First-principles data

Formula  System  Theory  Remark  net magnetic moment [Bohr magnetons]
one O atom on free-standing graphene with a divacancy whose 4 rim atoms each carry one H  at its deepest site  rev-vdW-DF2 on r2SCAN+rVV10 geometries  a lower state that displaces an atom of the sheet isn't counted  1.74